At the PBEsol+DMFT level, orthorhombic Zr5Mo (Cmmm) shows a largest lasting magnetic moment of any d shell in the paramagnetic regime of 0.155 μB, a max. d-shell μ_inst of 1.732 μB and a QP mass enhancement of 1.025. According to PET-OMAD-S (machine-learned potential), trigonal AuPbAs (P3m1) has a lowest optical phonon frequency at Γ (imaginary shown as negative) of 58.12 cm⁻¹. According to HSE06, NaAgZnSnS4 (I-4) has a calculated minimum direct band gap of 2.003 eV. According to AM05, tetragonal ScZr3Sn2 (P-4m2) has a formation enthalpy of -0.5 eV atom⁻¹. At the PET-MAD-S 1.6 (machine-learned potential) level, hexagonal Ta4Cu3 (P6/mmm) shows a Voigt–Reuss–Hill shear modulus of 105.4 GPa, a polycrystalline Young's modulus (Hill) of 263.4 GPa, an elastic constant C11 of 343.3 GPa, an elastic constant C12 of 125.6 GPa, an elastic constant C13 of 83.98 GPa and an elastic constant C33 of 312.5 GPa. At the LAK level, orthorhombic VPd5 (Cmmm) shows a N(E) within ~0.2 eV of EF of 0.903 states/eV per atom, a DOS spin polarization near EF of 44.75 % and a highest spin moment of any atom of 1.641 μB. According to PBEsol+SOC, VSnS2Te2 (P3m1) has a calculated energy band gap of 0.0 eV. At the PBEsol level, YOs2Al2B (P4/mmm) shows a D_calc of 9.389 g cm⁻³, a mean nearest-neighbour (NN) spacing of 2.340 angstrom, a length of lattice vector a of 4.178 angstrom, a lattice parameter c of 5.412 angstrom and an average distance from the Y site to its 2 nearest neighbors of 2.706 angstrom.